Q: What does HSE06 hybrid DFT give for a N interstitial defect (N_i) in zinc-blende boron monoarsenide (charge -1) (remark: from a small supercell, whose images affect the defect strongly; rough, as an atom is too loosely held to be harmonic; rough, as it relaxed to another structure than r2SCAN's; that move may be an artifact of one k-point; rough, as its distortion may be an artifact of one k-point)?
A: The stretching force constant between N and B (the nearest B) is 33.4 eV/Å², the stretching force constant between N and As (the nearest As) is 29.2 eV/Å², the stretching force constant between N and As (the 2nd nearest As) is 2.9 eV/Å² and the stretching force constant between N and B (the 2nd nearest B) is 2.2 eV/Å².